Within optB88-vdW, AuIr₂ (space group #139) (in the Ir₂Pt lattice) is found to have a density of states within about 0.2 eV of the Fermi level of 1.071 states/eV per atom and a mean Fermi velocity of 3.843 10⁵ m/s.
Within PET-MAD-S 1.6 (machine-learned potential), InScY₂N₄ (space group #123) is found to have a shear modulus (Hill average) of 122.1 GPa, a Young's modulus (Hill average) of 294.9 GPa, an elastic constant C11 of 323.3 GPa, an elastic constant C12 of 93.19 GPa, an elastic constant C13 of 87.58 GPa and an elastic constant C33 of 332.2 GPa.
YCuGa5 (space group P4/mmm) was studied in DFT-HSE06, where its energy of formation equals -0.35 eV per atom.
Within DFT-PBEsol, BaBeSiO4 (space group Cm) is found to have a volume of 13.5 Å³ per atom.